At the r2SCAN on HSE06 geometries level, N on O's site next to interstitial F in monoclinic ZrO2 [P21/c] (charge -1, spin 1/2, on the O site with 3 Zr at a mean 2.09 Å, about C1 symmetry, nucleus: Zr with 7 O at 2.05 to 2.29 Å, 4.4 Å from the atom with the most spin) (remark: this charge is never the stable one) shows a ⁹¹Zr quadrupole coupling constant CQ of -29.4 MHz and a spin density integrated over the atom's Voronoi cell of 0.005 electrons. At the hybrid DFT (HSE06) level, Sc on Hf's site next to Sr on Hf's site in HfZrO4 [Pc] (polar orthorhombic phase, Hf and Zr in alternate (001) planes, charge 0, spin 1/2, about C1 symmetry, nucleus: Zr with 7 O at 2.01 to 2.29 Å, 4.04 Å from the atom with the most spin) (remark: a lower, rearranged state exists) shows a ⁹¹Zr quadrupole coupling constant CQ of 24.4 MHz, an electric field gradient asymmetry parameter of 0.39, a spin density integrated over the atom's Voronoi cell of 0.009 electrons, a Ns↑ − Ns↓ in the atom's PAW sphere of 0.003 electrons, an integrated p spin density inside the atomic PAW sphere of 0.003 electrons and a Nd↑ − Nd↓ in the atom's PAW sphere of 0.003 electrons.